DFT results

| Formula | Case | Theory | Remark | ¹⁷O C_Q [MHz] |
|---|---|---|---|---|
| InGaZnO4 (amorphous, quench rate = 270 K/ps) | O atom (bonded to 1 In, 1 Ga and 2 Zn at 1.87 to 2.20 Å), quenched structure 1, no defects | HSE06 on r2SCAN geometries | such values missed their lab check; a learned potential made the glass | -2.35 |